Simulation summary

triclinic Mn4Al11 by r²SCAN → growth of the moments for 1% more volume 3.53 %
K1 O2 (space group Immm) by r²SCAN → growth of the moments for 1% more volume 0.05 %